Simulation summary

r2SCAN run on Li₃Ga₂ (R3̄m, #166) finished: calculated bandgap energy = 0.0 eV